Calculated properties

Within r2SCAN meta-GGA, Mg3IrO6 (#206) is found to have a crystal density of 5.63 g cm⁻³ and a cohesive energy Ec of 4.98 eV atom⁻¹. MgHfF6 (Fm-3m) was studied in r2SCAN meta-GGA, where its theoretical VBM–CBM gap equals 8.4 eV. Within r2SCAN meta-GGA, ZrTi2Ru (#216) is found to have a net magnetic moment μ of 0.7 μ_B/atom. Within r2SCAN meta-GGA, Co2MnSi (P4/mmm) is found to have a theoretical VBM–CBM gap of 0.0 eV. As measured, Co2MnSi (full-Heusler, Fm-3m) has a band gap of 0 eV (metallic, no gap). Within r2SCAN meta-GGA, Ba3YWAs5 (#2) is found to have a mean atomic volume of 32 Å^3/atom. Within r2SCAN meta-GGA, Zr6MnRu3Ga2O2 (#166) is found to have a crystal density of 8.17 g cm⁻³, an E_compound − E_competing phases of 62 meV atom⁻¹, a cohesive energy Ec of 6.09 eV atom⁻¹ and a N(EF) of 0.54 per eV per atom. Ba3B2 (#139) was studied in r2SCAN meta-GGA, where its crystal density equals 3.52 g cm⁻³, its cohesive energy Ec equals 3.72 eV atom⁻¹ and its N(EF) equals 0.33 per eV per atom. Within r2SCAN+rVV10, Ru3P4 (Pm) is found to have a net magnetic moment μ of 0.0 μ_B/atom.